Calculated properties

1. Ba6Bi3O2 (I4/mmm): r2SCAN+rVV10 Ba 5d partial density of states at the Fermi level per eV per Ba atom 0.18, Bi 6s partial density of states at the Fermi level per eV per Bi atom 0.003, Bi 6p partial density of states at the Fermi level per eV per Bi atom 1.48, O 2p partial density of states at the Fermi level per eV per O atom 0.048